Calculated properties

At the PET-MAD-S 1.6 (machine-learned potential) level, hexagonal LiZn5 (space group No. 189) (remark: doubtful: the cell and its end members may not have kept one structure) shows an energy of mixing from Li and Zn in the P63/mmc structure of -148.6 meV/atom.
At the GGA-PBEsol level, orthorhombic LiZn (space group No. 65) (remark: doubtful: it includes the strain energy of another functional's geometry) shows an energy of mixing from Li and Zn in the P63/mmc structure of -157.0 meV/atom.
According to WC, Li5Zn (space group P-62m) (remark: doubtful: it includes the strain energy of another functional's geometry) has an energy of mixing from Li and Zn in the P63/mmc structure of -53.52 meV/atom.